| Crystal | Symmetry | Functional | Heat of formation [eV atom⁻¹] |
|---|---|---|---|
| Nb$_{2}$Mo$_{5}$ | C2/m, No. 12 | HSE06 | -0.11 |